Simulation summary

| Crystal | System | Functional | Remark | ΔE_mix vs. isostructural 2D Bi2Se3 and 2D Sb2Se3 [meV per atom] |
|---|---|---|---|---|
| Bi5SbSe9 | isolated sheet | PET-MAD-S 1.6 (machine-learned potential) | doubtful: the cell and its end members may not have kept one structure | -1.205 |